{"compound": "Ta2CAs", "space_group": "#194", "method": "the Boltzmann equation for a metal (r²SCAN, scaled by Ziman's formula, with PBEsol's spin-orbit correction)", "ρph(77 K) from Ziman's resistivity formula [μΩ-cm]": 2.59}
{"compound": "Ti2TaVC4", "space_group": "I-4m2", "system": "spin-orbit: if heavy", "method": "Ziman's formula (on r²SCAN's electron-phonon coupling, with PBEsol's spin-orbit correction)", "phonon-limited (1/ρ)(dρ/dT) at T = 300 K [% per K]": 0.395}
{"compound": "AgCuSb2Se4", "space_group": "#11", "method": "HSE06", "theoretical Eg [eV]": 1.2}
{"compound": "DyMgB4", "space_group": "#65", "method": "r2SCAN", "density [g/cm³]": 5.92, "E_compound − E_competing phases [meV/atom]": 88, "DOS at EF [per eV per atom]": 0.14}
{"compound": "LiNb3O8", "space_group": "#14", "method": "r²SCANh", "static relative permittivity": 34, "measured": "static permittivity 34 (ceramic, at microwave frequency)"}
{"compound": "Ca2Si", "space_group": "#225", "system": "temperature: 300", "method": "r2SCAN", "LTC in the direction of easiest heat flow at 300 K from the phonon Boltzmann equation at the r2SCAN level [W/m·K]": 9.00, "κL (avg., isotopically pure, 300 K, r2SCAN-BTE) [W/m·K]": 9.22, "four-phonon contribution to the total scattering rate of heat-carrying phonons at 300 K (r2SCAN) [%]": 5, "Λ at κ_cum/κL = 0.5 (r2SCAN phonon BTE, 300 K) [nm]": 38.8, "κ_lat along the a axis at 300 K from the phonon Boltzmann equation in r2SCAN [W/m·K]": 9.00, "lattice thermal conductivity along the b axis at 300 K (BTE, r2SCAN) [W/m·K]": 9.00}
{"compound": "Mn2HF3", "space_group": "#10", "method": "r²SCAN+U", "formation energy [eV atom⁻¹]": -2.2}
{"compound": "NiCr2O7", "space_group": "#176", "method": "r²SCAN+U", "formation energy [eV atom⁻¹]": -1.6}
{"compound": "Ba3HgAl2O5Te", "space_group": "P213", "method": "r2SCAN", "atomic volume [Å³/atom]": 20}
{"compound": "Ba2SiSb2As2", "space_group": "#43", "system": "temperature: 300, bands: hse06, carriers: electrons, doping: 19", "method": "r²SCAN's bands fitted to HSE06's (with spin-orbit coupling)", "electronic band gap used (HSE06 hybrid functional, spin-orbit effects included) [eV]": 0.72}
{"compound": "Zr2BeB3", "space_group": "#187", "method": "r2SCAN", "net magnetization [Bohr magnetons per atom]": 0.0}
{"compound": "KMgHF2", "space_group": "#194", "method": "r²SCAN+rVV10", "net magnetization [Bohr magnetons per atom]": 0.0}
{"compound": "Li3InP2", "space_group": "#137", "system": "(102) face", "method": "r2SCAN", "surface energy σ [J m⁻²]": 0.6}
{"compound": "Th3As4", "space_group": "#220", "system": "temperature: 300, grain: 20", "method": "Boltzmann equation in r²SCAN", "r2SCAN BTE lattice thermal conductivity at 300 K, averaged over x, y and z [W/m·K]": 3.26, "minimum principal component of κph(300 K) from the BTE at the r²SCAN level [W/m·K]": 3.26, "ratio of κL in the most conductive direction to that in the least conductive at 300 K (Boltzmann transport, r²SCAN)": 1.00, "average frequency-normalised phonon linewidth at 300 K (Boltzmann transport, r2SCAN) [%]": 0.73, "ratio of coherence conductivity κc to total lattice thermal conductivity κL at 300 K (BTE with the r2SCAN functional) [%]": 3.94, "isotropically averaged lattice contribution to the thermal conductivity at 300 K for a crystallite size of 20 nm (Boltzmann equation, r2SCAN functional) [W/m·K]": 1.39, "measured": "thermal conductivity 5.44 W/(m K)"}
{"compound": "Bi2Ru2O7 pyrochlore", "system": "gap: HSE06, wavelength: 248, period: 100, width: 30, height: 150", "method": "r²SCAN, with independent particles", "248 nm refractive index (RI) of the film": 2.79, "extinction coefficient k of the film at 248 nm": 1.36}
{"compound": "Tl2Pb2O3", "space_group": "#199", "method": "r2SCAN", "bulk modulus [GPa]": 4}
{"compound": "chalcopyrite GaAlAs2", "space_group": "#122", "method": "HSEsol", "static relative permittivity": 11}
{"compound": "Pr3YN4", "space_group": "#217", "method": "HSE06", "remark": "4f levels left out", "theoretical smallest valence-to-conduction band separation at the same k-point [eV]": 0.62}
{"compound": "KYHf3CN4", "space_group": "#166", "method": "r2SCAN", "net magnetization [Bohr magnetons per atom]": 0.0}
{"compound": "CdAl2O4", "space_group": "R-3", "method": "r2SCAN", "atomic volume [Å³/atom]": 13}
{"compound": "PtAg2H2", "space_group": "#63", "method": "r²SCAN+rVV10", "modulus of rigidity [GPa]": 16, "elastic modulus (E) [GPa]": 45}
{"compound": "Pt2TiO6", "space_group": "#12", "system": "temperature: 300", "method": "Boltzmann equation in PET-MAD, on a structure that the potential relaxed and DFT didn't", "off-diagonal share of the lattice thermal conductivity at 300 K in an MLIP-based BTE calculation [%]": 1.12, "fractional four-phonon scattering rate Γ4/Γ_tot of heat-carrying phonons at 300 K from the Boltzmann transport equation (BTE) using an ML interatomic potential [%]": 5.1, "κ-weighted median phonon MFP (MLIP, BTE, 300 K) [nm]": 99.6, "phonon thermal conductivity along a at 300 K from the BTE with MLIP force constants [W/m·K]": 19.82, "lattice thermal conductivity κb at 300 K from BTE calculations with an ML potential [W/m·K]": 50.57, "κL,c(300 K) from MLIP + phonon BTE [W/m·K]": 14.97}
{"compound": "Na7Sr8Mg9", "space_group": "#164", "method": "r²SCAN, harmonic", "min ω_opt(Γ) (r2SCAN, < 0 if imaginary) [cm⁻¹]": 31, "r2SCAN frequency of the highest-lying Γ phonon before the LO-TO correction [cm⁻¹]": 219, "minimum r2SCAN phonon frequency at cell-doubling zone-boundary points (negative if imaginary) [cm⁻¹]": 14, "r²SCAN minimum phonon frequency (negative if imaginary, otherwise set to 0) [cm⁻¹]": 0, "highest phonon frequency calculated with r2SCAN [cm⁻¹]": 219, "mode-averaged phonon frequency ω_avg from the r2SCAN meta-GGA [cm⁻¹]": 114}
{"compound": "MgMo2O7", "space_group": "#4", "system": "(10-1) face", "method": "r2SCAN", "surface energy σ [J m⁻²]": 0.4}
{"compound": "K2Ti2O5", "space_group": "C2/m", "system": "gap: HSE06, wavelength: 589, thickness: 500", "method": "r2SCAN", "theoretical Kane energy at the minimum direct band gap [eV]": 0.36}
{"compound": "Ti6NbCN6", "space_group": "R3m", "method": "r2SCAN", "modulus of rigidity [GPa]": 196, "elastic modulus (E) [GPa]": 480}
{"compound": "K5InSe4", "space_group": "#11", "system": "(10-1) face", "method": "r²SCAN+rVV10", "surface energy σ [J m⁻²]": 0.3}
{"compound": "ScOBr", "space_group": "#59", "system": "temperature: 300", "method": "r²SCAN+rVV10", "lattice thermal conductivity κL in the c direction at 300 K from the phonon BTE with the r2SCAN functional [W/m·K]": 0.59}
{"compound": "LiLaTi2Te6", "space_group": "Cmc21", "method": "r2SCAN", "theoretical Eg [eV]": 0.3}
{"compound": "CsFeF6", "space_group": "Cmmm", "method": "r²SCAN+U", "formation energy [eV atom⁻¹]": -2.3}
{"compound": "CaNb2CN2", "space_group": "#166", "method": "linear response in r²SCAN", "electron-phonon coupling constant λ": 0.31}
{"compound": "Ge2WO6", "space_group": "Cc", "method": "r²SCANh", "theoretical Eg [eV]": 1.4}